Simulation summary

Calculations on a missing Na atom in BeNa2B2O5 in No. 15 with r2SCAN with HSE06 band edges (remark: further charges may be stable) yield a PL band width W(300 K) for electron capture by the 0 state of 0.97 eV.
Calculations on an Al substitutional on Mg in corundum-type Ta2Mg4O9 (crystallographic site 4d, x/a = 1/3, y/b = 2/3, z/c = 0.31) with HSE06 (remark: further charges may be stable) yield a 300 K emission peak width (FWHM) for capture of a VBM hole by the 0 charge state of 0.76 eV.